Simulation summary

With ωB97M-V/SMD//B3LYP-D4, we obtain for Si-O bond rupture in the Si(CF3)(OH)2-OSiH3 model cluster by HF2⁻(aq), representing a low-k film or a silane monolayer (3 additional explicit water molecules, 1 M etchant, associative mechanism) (remark: this method missed its lab check; the vibrations don't confirm a saddle) an electronic energy of the second transition state relative to the separated reactants (H transfer) of -67.1 kJ/mol. Calculations on H2O2 oxidation of the Si-H bond in SiH2(NH2)-H, a cluster model of hydrogen-rich nitride or polysilazane, in water (extra explicit H2O: 3, etchant: 1 mol/L, reaction type: multistep oxidation) with ωB97M-V/SMD//B3LYP-D4 (remark: this method missed its lab check; probably too high, as this functional overestimates saddles with a long O-O bond) yield an electronic energy of the second transition state relative to the separated reactants (H-O forms, Si-H breaks and O-O breaks) of 24.6 kJ/mol. With ωB97M-V/SMD//B3LYP-D4, we obtain for Ti–O bond cleavage in Ti(OH)3-OTi(OH)3 (a cluster model of TiO2) by HF together with H3O⁺ in aqueous solution (reactants plus 3 explicit H2O, preformed etchant complex conc. 1 M, incoming group attaches to the metal first) (remark: this method missed its lab check; no saddle was found, so a constrained structure stands in for it; includes the metal's uptake of water; the metal may hold too few waters; forms with a further bridge, which can be much lower, were left out) an electronic energy of the second transition state relative to the separated reactants (Ti-O breaks) of -125.7 kJ/mol.